First-principles data

Compound, Symmetry, Functional, Calculated bandgap energy [eV], measured
LaIrH6, R-3m, HSE06, 3.30, -
KPt2S3, R-3m, DD-r2SCANH with spin-orbit coupling, 2.06, -
(Br2)(Cl2)(ICl3), P1, HSE06+D3, 2.74, -
TlAgHgTe2, Cmc21, G0W0 with spin-orbit coupling, 1.33, -
UAu2Al2, P-3m1, r2SCAN, 0.00, -
MnTi5Sb2O16, Pmmm, r2SCAN+U, 0.29, -
NaInS2, R-3m, r2SCANh, 2.91, band gap = 2.3 eV
BiHgOSF, P4/nmm, HSE06, 0.00, -